Simulation summary

1. a-Al₂O₃/(2̄01) β-Ga₂O₃ heterostructure, O atom (bonded to 3 Al at 1.76 to 2.08 Å; 4.8 Å from the defect's centre; 3.5 Å into the amorphous Al2O3 from the other interface) at an O vacancy (charge 0; 5.4 Å into the amorphous Al2O3 from the interface) in a stack: PBEsol ΔSCF on HSE06 geometries (remark: atoms' shifts narrowly missed their lab check; one small model of the interface; the glass has partly ordered; includes this model's interface dipole) core-level O 1s binding-energy shift (relative to the mean line inside the β-Ga2O3 without the defect) -0.17 eV, initial-state part of the O 1s shift (relative to the mean line inside the β-Ga2O3 without the defect) -1.03 eV, final-state (screening) part of the O 1s shift (relative to the mean line inside the β-Ga2O3 without the defect) 0.86 eV
2. Si4O5N2 on Si(001), O atom (bonded to 2 Si at 1.61 to 1.62 Å with an angle of 163°; 2.7 Å from the defect's centre; 0.6 Å into the amorphous Si4O5N2 from the interface) at a regular Si-Si bond with added O (charge 0; 0.9 Å into the Si from the interface) in a stack: r2SCAN ΔSCF on HSE06 geometries (remark: atoms' shifts narrowly missed their lab check; one small model of the interface) core-level O 1s binding-energy shift (relative to the mean line inside the amorphous Si4O5N2 without the defect) -0.75 eV
3. amorphous In-Ga-Zn-O (In:Ga:Zn = 2:1:3), O atom (neighbours Ga at 1.84 Å (which has 4 O), Zn at 2.00 Å (4 O), In at 2.14 Å (6 O), In at 2.36 Å (6 O)), defect-free, quenched sample 5: LAK ΔSCF on r2SCAN geometries (remark: not checked against measurements; a learned potential made the glass) core-level O 1s binding-energy shift (relative to its element's mean in the defect-free film) 0.32 eV
4. SiO₂/Si₀.₅Ge₀.₅(001) strained to Si, O atom (bonded to 3 Si at 1.76 to 1.87 Å; 2.6 Å from the defect's centre; 1.6 Å into the Si0.5Ge0.5 from the interface) at interstitial H (charge +1; 0.4 Å into the amorphous SiO2 from the interface) in a stack: r2SCAN ΔSCF on HSE06 geometries (remark: atoms' shifts narrowly missed their lab check; one small model of the interface; the alloy is an ordered stand-in; includes a wider rearrangement of the stack; a final state kept from drawing electrons into an empty level) core-level O 1s binding-energy shift (relative to the same atom without the defect) 2.07 eV
5. amorphous In-Ga-Zn-O (In:Ga:Zn = 1:1:4), O atom (of those within 4 Å) whose 1s level changes most at an O vacancy (charge +2): r2SCAN ΔSCF (remark: not checked against measurements; a learned potential made the glass; without the cell's charged background, about 0.2 eV higher per unit of positive charge; some sites include a lasting rearrangement of the glass) core-level O 1s binding-energy shift (relative to its element's mean in the defect-free film, mean over 24 sites) 0.38 eV, core-level O 1s binding-energy shift (relative to its element's mean in the defect-free film, lowest of 24 sites) -0.69 eV, core-level O 1s binding-energy shift (relative to its element's mean in the defect-free film, highest of 24 sites) 1.28 eV, core-level O 1s binding-energy shift (relative to its element's mean in the defect-free film, mean over the 4 sites where it's bonded to 1 Ga and 3 Zn) 0.61 eV, core-level O 1s binding-energy shift (relative to its element's mean in the defect-free film, mean over the 5 sites where it's bonded to 1 In, 1 Ga and 1 Zn) 0.20 eV, core-level O 1s binding-energy shift (relative to its element's mean in the defect-free film, mean over the 4 sites where it's bonded to 4 Zn) 0.34 eV
6. hexagonal La₂O₃(0001) hydroxylated to 10.0 OH groups/nm², surface O atom (bonded to 2 H and 2 La; donating an H bond to O; 0.2 Å below the adsorbate-free surface's top heavy atom) beside reacted Cl2 (split into 2 × Cl (on La)), coverage 0.83 per nm²: HSE06 ΔSCF on r2SCAN+rVV10 geometries (remark: its lab check passed, but had no case like this; one of several forms of this termination; the surface is metastable, as it has a lower form; the substrate's O line converged slowly; other products may be lower; a little less sure, as it converged slowly) core-level O 1s binding-energy shift (relative to the substrate's own line) 4.97 eV
7. amorphous In-Ga-Zn oxide (In:Ga:Zn = 1:2:1), O atom (neighbours Ga at 1.80 Å (which has 4 O), Ga at 1.83 Å (4 O), Zn at 1.94 Å (4 O)), defect-free, quenched sample 5: LAK ΔSCF on r2SCAN geometries (remark: not checked against measurements; a learned potential made the glass) core-level O 1s binding-energy shift (relative to its element's mean in the defect-free film) 0.22 eV
8. HfO₂/SiO₂ bilayer on (001) silicon, O atom (bonded to 2 Si at 1.64 to 1.65 Å with an angle of 144°; 3.6 Å from the defect's centre; 2.4 Å into the amorphous SiO2 from the Si/SiO2 interface at the channel's lower face) at an O vacancy (charge 0; 0.2 Å into the Si from the Si/SiO2 interface at the channel's lower face) in a stack: r2SCAN ΔSCF on HSE06 geometries (remark: atoms' shifts narrowly missed their lab check; one small model of the interface) core-level O 1s binding-energy shift (relative to the same atom without the defect) 0.04 eV
9. amorphous Al₂O₃ on an amorphous InGaZnO₄ substrate, O atom (bonded to 4 Al at 1.84 to 2.15 Å; 2.8 Å from the defect's centre; 3.2 Å into the amorphous Al2O3 from the interface) at In on Al's site (charge 0; 1.4 Å into the amorphous Al2O3 from the interface) in a stack: PBEsol ΔSCF on HSE06 geometries (remark: atoms' shifts narrowly missed their lab check; one small model of the interface; includes a wider rearrangement of the stack; atoms move off their sites) core-level O 1s binding-energy shift (relative to the same atom without the defect) 0.29 eV, initial-state part of the O 1s shift (relative to the same atom without the defect) 0.48 eV, final-state (screening) part of the O 1s shift (relative to the same atom without the defect) -0.19 eV
10. amorphous Ga2O3, hydroxyl's O at an O vacancy holding two H (charge +2): r2SCAN ΔSCF (remark: a learned potential made the glass; without the cell's charged background, about 0.2 eV higher per unit of positive charge) core-level O 1s binding-energy shift (relative to its element's mean in the defect-free film, mean over 8 sites) 1.40 eV, core-level O 1s binding-energy shift (relative to its element's mean in the defect-free film, lowest of 8 sites) 0.73 eV, core-level O 1s binding-energy shift (relative to its element's mean in the defect-free film, highest of 8 sites) 2.06 eV
11. bare Pd(111), O atom (bonded to H and C) of intact adsorbed HCOOH, coverage 0.95 per nm²: PBEsol ΔSCF on r2SCAN+rVV10 geometries (remark: not checked against measurements) core-level O 1s binding-energy shift (relative to O bonded to H and C in gaseous HCOOH, after adding the adsorbate-free surface's work function) -2.37 eV
12. hydroxylated monoclinic HfO₂(1̄11) surface (2.3 terminal OH/nm², 2.3 bridging OH/nm²), O atom (bonded to C and Ti, and to Hf of the surface; one of 2 alike) of intact adsorbed Ti(OiPr)4, coverage 0.57 per nm²: HSE06 ΔSCF on r2SCAN+rVV10 geometries (remark: not checked against measurements) core-level O 1s binding-energy shift (relative to O bonded to C and Ti in gaseous Ti(OiPr)4) -0.22 eV
13. amorphous In-Ga-Zn-O (In:Ga:Zn = 4:1:1), O atom (neighbours Ga at 1.82 Å (which has 4 O), In at 2.08 Å (5 O), In at 2.11 Å (4 O); 2.57 Å from the defect) at an O vacancy (charge 0; the missing O was bonded to 2 In and 1 Ga; nearest metals In at 1.3 Å, In at 1.9 Å, Ga at 2.6 Å, Zn at 3.1 Å and In at 3.9 Å): LAK ΔSCF on r2SCAN geometries (remark: not checked against measurements; a learned potential made the glass) core-level O 1s binding-energy shift (relative to its element's mean in the defect-free film) -0.06 eV
14. SiO₂ on (11̄00) 4H-SiC, O atom (bonded to 2 Si at 1.63 to 1.64 Å with an angle of 157°; 2.2 Å from the defect's centre; 3.5 Å into the amorphous SiO2 from the interface) at an O vacancy (charge 0; 2.6 Å into the amorphous SiO2 from the interface) in a stack: HSE06 ΔSCF (remark: atoms' shifts narrowly missed their lab check; one small model of the interface) core-level O 1s binding-energy shift (relative to the same atom without the defect) -0.21 eV
15. amorphous In-Ga-Zn oxide (In:Ga:Zn = 1:1:2), O atom (of a hydroxyl; neighbours Ga at 1.87 Å (which has 4 O), In at 2.16 Å (5 O); H at 1.006 Å; 1.01 Å from the defect) at interstitial H (charge +1; as a hydroxyl; nearest metals Ga at 2.5 Å, Zn at 2.6 Å, Ga at 2.7 Å, In at 2.7 Å and In at 2.8 Å): r2SCAN ΔSCF (remark: a learned potential made the glass; includes a lasting rearrangement of the glass; without the cell's charged background, about 0.2 eV higher per unit of positive charge) core-level O 1s binding-energy shift (relative to its element's mean in the defect-free film) 1.22 eV
16. Mo(110)–amorphous Al₂O₃–Mo(110) junction with O added at an areal density of 6.2 nm⁻², O atom (bonded to 4 Al at 1.79 to 2.27 Å; 3.5 Å from the defect's centre; 3.5 Å into the amorphous Al2O3 from the electrode's outer plane) at N on O's site (1.0 Å outside the electrode's outer plane) in a stack: r2SCAN ΔSCF (remark: atoms' shifts narrowly missed their lab check; one small model of the interface; the stack has a lower, rebuilt form; includes a wider rearrangement of the stack; atoms move off their sites; the shift's zero is unsure by a few tenths of an eV) core-level O 1s binding-energy shift (relative to the mean line 3 to 5.5 Å from the metal in the amorphous Al2O3 without the defect) 0.06 eV